{"compound": "Zr2Cu3In2", "space_group": "R-3m", "method": "DFT-HSE06", "calculated band gap [eV]": 0.0}
{"compound": "Ba4TeO3", "space_group": "Pm-3m", "method": "evGW0@r2SCAN", "calculated band gap [eV]": 2.5}
{"compound": "quartz (silicon dioxide)", "space_group": "P3221", "system": "under 12 GPa pressure", "method": "rVV10", "calculated band gap [eV]": 6.4, "experiment": "SiO2 (hexagonal, P3121) at ambient pressure: band gap 8.9 eV (direct)"}
{"compound": "NbRu2Pt", "space_group": "C2/m", "method": "HSE03", "calculated band gap [eV]": 0.0}
{"compound": "CaSnTe2", "space_group": "C2/m", "method": "optB88-vdW", "calculated band gap [eV]": 0.4}
{"compound": "Ba2Sr2Cd4Si3Ge", "space_group": "I4mm", "method": "DFT-HSE06", "calculated band gap [eV]": 0.0}
{"compound": "ZrTiOSe", "space_group": "P-6m2", "method": "DFT-HSE06", "calculated band gap [eV]": 0.0}
{"compound": "Pb2MgSnTe4", "space_group": "R3m", "system": "-2% (11-20) biaxial strain", "method": "DFT (LDA)", "remark": "doubtful: the gap is so narrow that the bands may be crossed or inverted", "calculated band gap [eV]": 0.0}